Simulation summary

* α-AlF3(01-12) at its sixfold site, ligand transfer F* + SiHCl(CH3)2 → Cl* + SiHF(CH3)2, which hands Cl to a top Al atom (originally bonded to 6 F), 1.92 nm² cell: r2SCAN+rVV10 (remark: this method missed its lab check on barriers; a lower path may exist; the barrier may be largely the molecule's release from another site; the saddle may be that of another motion) activation barrier relative to the adsorbed state 1.21 eV, energy of the transition state relative to the isolated reactants 0.10 eV, transition-state energy relative to the adsorbed products 1.70 eV, overall activation energy with desorption included, taken as the largest climb from any state to a later one 1.56 eV
* amorphous Ta$_2$O$_5$ surface with an OH density of 4.7 nm⁻², reaction Hf(NEtMe)4 → Hf(NEtMe)3* + NEtMe* (Hf(NEtMe)4 = tetrakis(ethylmethylamido)hafnium), 1.27 nm² surface unit cell: rev-vdW-DF2//r2SCAN+rVV10 (remark: r2SCAN+rVV10 missed its lab check on barriers; crowded by its periodic images; one patch of a glass that a learned potential made; other bonds change too; the slab has a lower form) activation energy from the adsorbed state 0.57 eV